Computed values

HSE06+SOC run on PbSbF₇ [P1̄, No. 2], free carriers (electrons) finished: Seebeck coefficient at 900 K (doping 1e+18 per cm³) = -666 μV/K, Seebeck coefficient at 900 K (doping 1e+19 per cm³) = -468 μV/K, Seebeck coefficient at 900 K (doping 1e+20 per cm³) = -272 μV/K, Seebeck coefficient at 900 K (doping 1e+21 per cm³) = -92 μV/K
HSE06+SOC run on K2SbF5 [Cmcm], electrons finished: Seebeck coefficient at 900 K (doping 1e+18 per cm³) = -745 μV/K, Seebeck coefficient at 900 K (doping 1e+19 per cm³) = -547 μV/K, Seebeck coefficient at 900 K (doping 1e+20 per cm³) = -352 μV/K, Seebeck coefficient at 900 K (doping 1e+21 per cm³) = -178 μV/K
r2SCAN+SOC run on Cs2U2O7 [C2/m], electrons (remark: The undoped crystal's own electrons and holes change the coefficient by 10 μV/K or more up to 10¹⁸ per cm³ at 900 K, and the second set's often at heavier doping and lower temperature too. Those values hang on the gap, and on giving electrons and holes the same relaxation time. r2SCAN usually makes a gap too narrow. HSE06 gives these bands a gap of 2.96 eV) finished: Seebeck coefficient at 900 K (doping 1e+18 per cm³) = -714 μV/K, Seebeck coefficient at 900 K (doping 1e+19 per cm³) = -540 μV/K, Seebeck coefficient at 900 K (doping 1e+20 per cm³) = -342 μV/K, Seebeck coefficient at 900 K (doping 1e+21 per cm³) = -145 μV/K
HSE06+SOC run on Ca₂ZnO₃ [Immm, No. 71], holes finished: Seebeck coefficient at 900 K (doping 1e+18 per cm³) = 871 μV/K, Seebeck coefficient at 900 K (doping 1e+19 per cm³) = 672 μV/K, Seebeck coefficient at 900 K (doping 1e+20 per cm³) = 474 μV/K, Seebeck coefficient at 900 K (doping 1e+21 per cm³) = 276 μV/K